Calculated properties

Calculations on the reaction Sn-O + NH3 → Sn-NH2 + H-O of one molecule with one Sn-O bond in amorphous ZnSnO3 (at one 1.96 Å bond picked for a low transition state, with the attacked Sn bonded to 5 O, and the leaving O to 1 Sn and 2 Zn at angles of 110° and 112° to the bond) with r2SCAN+rVV10 (remark: this method missed its lab check on reaction energies; a learned potential made the glass; other bonds change too; the search is unsure in glasses with a metal; the attacked bond doesn't fully break; includes a lasting rearrangement of the glass) yield a ΔG<sub>r</sub> (T = 25 °C, p<sub>i</sub> = 1 bar for every gas) of 0.95 eV, a ΔG<sub>r</sub> (T = 400 °C, p<sub>i</sub> = 1 bar for every gas) of 1.61 eV and a ΔG<sub>r</sub> (T = 900 °C, p<sub>i</sub> = 1 bar for every gas) of 2.45 eV.

With r2SCAN+rVV10, we obtain for the reaction Si-C + CH3OH → Si-OCH3 + H-C of one molecule with one Si-C bond in organosilicate glass (SiCOH) with 25% of its bridges as Si-CH<sub>2</sub>-Si (Si<sub>32</sub>C<sub>16</sub>O<sub>48</sub>H<sub>32</sub> model) (for one 1.86 Å Si–C bond selected for low transition-state energy, attacked Si coordinated by 3 O and 1 C, leaving C by 2 H and 2 Si, at 108°, 111° and 114° to the breaking bond) (remark: this method missed its lab check on reaction energies; the glass is a bond-switching model) a ΔG<sub>r</sub> (T = 25 °C, p<sub>i</sub> = 1 bar for every gas) of -0.28 eV, a ΔG<sub>r</sub> (T = 400 °C, p<sub>i</sub> = 1 bar for every gas) of 0.35 eV and a ΔG<sub>r</sub> (T = 900 °C, p<sub>i</sub> = 1 bar for every gas) of 1.14 eV.

Calculations on the reaction Ta-O + CH3OH → Ta-OCH3 + H-O of one molecule with one Ta-O bond in Ta<sub>2</sub>O<sub>5</sub> in the amorphous state (single reaction site picked for a low TS: breaking bond 1.9 Å, first shell of attacked Ta 6 O, first shell of leaving O 2 Ta, angle at leaving atom 130°) with r2SCAN+rVV10 (remark: this method missed its lab check on reaction energies; a learned potential made the glass; other bonds change too; the search is unsure in glasses with a metal; the attacked bond doesn't fully break) yield a ΔG<sub>r</sub> (T = 25 °C, p<sub>i</sub> = 1 bar for every gas) of 0.02 eV, a ΔG<sub>r</sub> (T = 400 °C, p<sub>i</sub> = 1 bar for every gas) of 0.77 eV and a ΔG<sub>r</sub> (T = 900 °C, p<sub>i</sub> = 1 bar for every gas) of 1.71 eV.